Calculations on Li on the Al site in gallium aluminum phosphide (GaAl$_{3}$P$_{4}$) (P-43m) (ordered structure, atoms exchanged with the bulk elements) with rev-vdW-DF2 with HSE06 band edges (remark: not checked against measurements) yield an energy of defect formation with the Fermi level at the gap centre of 1.97 eV and a thermodynamically stable charge state at E$_{F}$ = E$_{VBM}$ + E$_{g}$/2 of -2 e.